| formula | symmetry | case | method | remark | result |
|---|---|---|---|---|---|
| gamma-TiAl | P4/mmm, tetragonal | isolated Cu solute atom | r2SCAN | it replaces Al; with a chemical potential of -0.74 eV for the replaced atom | ΔH_sol (elemental solute reference) -0.09 eV |
| Al4TiO8 | C2/m, monoclinic | Ti antisite on the Al site, site 4i at 0.24 0 0.63 | r²SCAN with HSE06 band edges | further charges may be stable; Its formation energy is below zero at every Fermi level, so either the crystal takes up this defect in bulk, or a competing phase that would limit it isn't listed | zero-phonon transition energy for hole capture by the q = 0 defect 3.25 eV; reorganization energy for hole capture by the q = 0 defect 0.87 eV; avg. phonon energy (h⁺ capture at q = 0) 89 meV; Huang–Rhys factor S (lower bound, hole capture, q = 0) 9.7; classical nonradiative hole-trapping barrier (defect charge 0 before capture) 1.64 eV; luminescence band maximum for radiative capture of a hole by the defect with charge 0 2.39 eV |
| cubic In2O3 | - | F–Hf defect pair (F(O)–Hf(In)) | HSE06 | - | E_bind for F(O)⁺ + Hf(In)⁺ ⇌ (F(O)-Hf(In))²⁺ (energy released on pairing) -0.49 eV |
| Pd5AuSi | P4/mmm | - | r2SCAN | - | density of states at the Fermi level with spin-orbit coupling 0.35 per eV per atom |
| MgGa2V3O8 | C2/m, monoclinic | (100) face, terminated by MgVO4 over Ga, from the bulk band edges | HSE06 | - | ionisation energy 5.7 eV |
| GaAl3N4 | Pm, monoclinic | N-site C, site 1a at 0.39 0 1.0 | r²SCAN with HSE06 band edges | - | FWHM at 300 K of the luminescence from electron capture by a centre of charge 0 0.59 eV |
| BaMn4O8 | I4/m, tetragonal | - | r²SCAN+U | - | μ_0M_s 1.13 T; P(EF) 100 % |
| SnO2 | P42/mnm | Br migration by the interstitial mechanism, rutile, charge +1 | r2SCAN | - | E_mig along [0 0 1] 0.42 eV; upper bound on the 3D migration barrier 0.75 eV |
| DyMn12 | I-4m2, tetragonal | (100) face, terminated by Mn over Mn and 4 Mn | r2SCAN | - | E_vac − EF 4.4 eV |
| AlCrTaO6 | P42nm, tetragonal | (100) face, terminated by 3 O over AlCrTa | r2SCAN | - | surface formation energy 1.2 J/m2 |
| Sc2GeS4 | Pnma, orthorhombic | (001) face, terminated by Ge over S and S, from the bulk band edges | HSE06 | - | conduction band minimum below the vacuum level 3.6 eV |
| CuAu-ordered Ga2AsP | - | P-site C, in the growth that favours it most | r²SCAN with HSE06 band edges | - | defect formation energy at the valence band maximum (q = 0) 2.24 eV; defect formation energy at the valence band maximum (q = -1) 2.27 eV |
| monoclinic ZrO2 | P21/c, monoclinic | Al–Al defect pair (Al(Zr)–Al(Zr)) | r2SCAN | - | lowest total energy found for defects 4.56 Å apart minus that of the nearest pair in the -2 charge state 0.07 eV |
| SrNiSi3 | I4mm, tetragonal | (001) face, terminated by half a layer of Sr over Ni | r2SCAN | - | E_vac − EF 1.9 eV |
| Al3InC3 | R-3m, rhombohedral | disordered solid solution | HSE06 | - | calculated E_gap with SO coupling 1.93 eV; calculated min. direct gap 2.48 eV |
| Lu3Ga5O12 garnet | - | Ga-site Mg, site 16a at 0 0 0 | HSE06 | further charges may be stable | (0/-) level relative to the valence band maximum 0.67 eV; (0/-) level's depth below the conduction band minimum 4.53 eV |